Computed values

- Ca2CdAsSb (space group Cmc2_1): HSE06 hybrid DFT calculated smallest direct gap 1.323 eV
- CrS2 (space group R3m), 2D form, 3L: HISS calculated smallest direct gap 1.040 eV
- IrAlF6 (space group R-3), (10-10) surface, 4.3 Å film: DFT (PBEsol) calculated smallest direct gap 0.803 eV
- Pb3Sn2SSe4(100) (space group I4/mmm), t_film = 8.5 Å: r2SCAN meta-GGA calculated smallest direct gap 1.100 eV
- Sr2Ca2SbBiO (space group I4mm): HISS+SOC calculated smallest direct gap 1.266 eV, hole mass (harmonic mean over directions) 0.240 m_e
- Cs2SrPb2Se4(010) (space group C2/m), t_film = 8.6 Å: HSE03 calculated smallest direct gap 2.350 eV
- La2LuScO6 (space group P-6m2), (11-20) surface, 5.6 Å film: HISS calculated smallest direct gap 4.556 eV
- Mg2ZnS2Se (space group Cmc21), (110) surface, 12.0 Å film: HSE06 hybrid DFT calculated smallest direct gap 3.955 eV
- BaAuSbTe3(010) (space group P2_1/m), t_film = 6.7 Å: HSEsol calculated smallest direct gap 1.156 eV
- K2CuIrH6(11-20) (space group P-3m1), t_film = 11.3 Å: vdW-DF3-opt1 calculated smallest direct gap 1.441 eV
- GeBi2S4 (space group R-3m), 2D form, 2L: rVV10 calculated smallest direct gap 0.719 eV
- KNaTl2O2 (space group Cm), (010) surface, 7.1 Å film: DFT (PBEsol) calculated smallest direct gap 1.495 eV
- Ca6S5 (space group C2/m): HSE06 hybrid DFT calculated smallest direct gap 1.024 eV
- Mg2Cd3S5(100) (space group I-4m2), t_film = 6.1 Å: HSE06 hybrid DFT calculated smallest direct gap 3.067 eV
- KLi2AsBr6(11-20) (space group R-3), t_film = 13.4 Å: HSEsol calculated smallest direct gap 3.607 eV
- NbIrCuAl (space group F-43m): HSE06 hybrid DFT calculated smallest direct gap 1.497 eV